DFT results

- Li2Hg2PSb (R3m), -1.5% uniaxial strain along [1-100]: r2SCAN unit cell dimension a 4.492 Å, c lattice constant 22.28 Å, density 7.189 g/cm^3, mean NN distance 2.669 Å, shortest center-to-vertex distance in the Hg coordination polyhedron 2.616 Å, largest Hg–ligand distance in the first coordination shell 3.144 Å